Calculated properties

optB88-vdW//rev-vdW-DF2 gives an adlayer of CH2CHCH2 on Ni/Si-terminated NiSi(111) (1.16 nm² cell) (remark: not checked against measurements) a ΔEf per adsorbate at 0.9 nm^-2 vs. CH4(g) and H2(g), mean of 1.16 eV, a ΔEf per adsorbate at 1.7 nm^-2 vs. CH4(g) and H2(g), mean of 1.20 eV, a ΔEf per adsorbate at 2.6 nm^-2 vs. CH4(g) and H2(g), mean of 1.23 eV, a ΔEf per adsorbate at 3.5 nm^-2 vs. CH4(g) and H2(g), mean of 1.78 eV and a ΔEf per adsorbate at 5.2 nm^-2 vs. CH4(g) and H2(g), mean of 2.35 eV.
harmonic transition-state theory on optB88-vdW//rev-vdW-DF2 gives the reaction CH3C(CH)OH* → CH2C(CH)OH* + H* on Ru(10-11) (remark: the same calculation in rev-vdW-DF2 missed its lab check on barriers) a log10 kf(200 °C) in s⁻¹ of 7.0, a log10 kf(300 °C) in s⁻¹ of 8.0, a log10 kf(400 °C) in s⁻¹ of 8.7 and a log10 of the reverse rate constant in s⁻¹ at 300 °C, per site at unit coverages of 4.6.
PBE0-D3(BJ) on r2SCAN+rVV10 geometries gives one Kr atom in hydrogenated amorphous silicon carbonitride (a-SiCN:H, 39 at.% H, Si36N22C28H54 cell) (remark: not checked against measurements; the glass is a bond-switching model) a median permeation activation energy EP (5 cells, maximum along the most favorable pathway through the glass, measured from the free gas) of 0.84 eV and a median of ETS − E_min for diffusion over 5 cells (TS: highest point of the easiest path through the glass, min: lowest-energy site) of 1.01 eV.
transition-state theory on optB88-vdW//r2SCAN+rVV10 predicts that the reaction FC6H4NH2 → C6H5FN* + H* (by N-H scission, opening one of the surface's Si-N bonds) on a-Si3N4 surface bearing 4.3 NH2 groups and 4.3 NH groups per nm² (1.16 nm² surface unit cell, gas-phase pressure of 10 Pa) (remark: r2SCAN+rVV10 missed its lab check on sticking probabilities; a lower path may exist; its edge-sharing tetrahedra may be unusually reactive; one patch of a glass that a learned potential made; the slab has a lower form) has a common logarithm of the rate coefficient for the reverse process (per second) at 250 °C of 0.1.
transition-state theory on rev-vdW-DF2//r2SCAN+rVV10 gives the reaction SiH3(NiPr2) → SiH2(NiPr2)* + H* (SiH3(NiPr2) = (diisopropylamino)silane) at a full inhibitor layer of aniline (bound by aniline → C6H6N* + ½ H2; 2.6 per nm²) on clean Mo(110) (1.54 nm² surface unit cell, gas-phase pressure of 10 Pa) (remark: not checked against measurements; with estimated vibrations) an Ea(from adsorbed state, 250 °C) in the Arrhenius rate law of 1.33 eV, a log10 of the rate constant from the adsorbed state in s⁻¹ at 250 °C of -0.8 and a base-10 logarithm of the reactive sticking coefficient, 250 °C of -14.5.
harmonic transition-state theory on RPBE//rev-vdW-DF2 predicts that the reaction Al(CH3CH(CH2)CH3)2(CH2CHCH2)* → Al(CH3CH(CH2)CH3)2* + CH2CHCH2* on Al/Co-terminated CoAl(110) (remark: a bond is so stretched that an adsorbate may be little more than its pieces; the program warned about an electronic state; no saddle, as the path falls straight to the products) has a log10 kf(200 °C) in s⁻¹ of 13.0, a log10 kf(300 °C) in s⁻¹ of 13.1 and a log10 kf(400 °C) in s⁻¹ of 13.1.
r2SCAN predicts that copper at an interstitial site (Cu_i) in zinc blende ZnSe (space group No. 216) has a net atomic charge of Cu from Bader analysis, defect charge state +1 of 0.40 e.
optB88-vdW//r2SCAN+rVV10 predicts that the reaction Hacac → acac* + H* (by O-H scission; Hacac = acetylacetone (enol)) on model Ru native oxide: disordered RuO2 overlayer on Ru(0001), 3.8 OH per nm² (in-plane cell area 1.57 nm²) (remark: r2SCAN+rVV10 missed its lab check on barriers; a lower path may exist; its electronic state is in doubt; one patch of a glass that a learned potential made) has an activation barrier relative to the adsorbed state of 0.49 eV and a transition-state level, with the zero of energy at the separated reactants of -0.72 eV.